Computed values

NbO<sub>9</sub>RbSi<sub>3</sub> [P-6c2] by r2SCAN => CBM effective mass 3.40 mₑ
C<sub>13</sub>H<sub>15</sub>NO<sub>3</sub> [Cc] by r2SCAN+rVV10 => CBM effective mass 28.00 mₑ
CsSrBrCl2 [P4/mmm] by r2SCAN+rVV10 => CBM effective mass 0.40 mₑ
skutterudite Co<sub>2</sub>Ge<sub>3</sub>Se<sub>3</sub> by r2SCAN => CBM effective mass 1.70 mₑ
AgZnAsO4 [I-4] by r2SCAN => CBM effective mass 0.36 mₑ
BaBiLaNiO<sub>6</sub> [P1] by r2SCAN+U => CBM effective mass 0.49 mₑ
AsO<sub>5</sub>V [Pnma] by r2SCAN => CBM effective mass 6.00 mₑ
CsCuTe<sub>2</sub>Zn [Cmme] by r2SCAN+rVV10 => CBM effective mass 0.41 mₑ
CCsF<sub>5</sub> [Amm2] by r2SCAN => CBM effective mass 0.61 mₑ
YAgHg2F8 [I422] by r2SCAN => CBM effective mass 0.53 mₑ
MnSnO3 [Pnma] by r2SCAN+U => CBM effective mass 0.30 mₑ
Lu<sub>2</sub>MoO<sub>6</sub> [C2/c] by r2SCAN => CBM effective mass 8.60 mₑ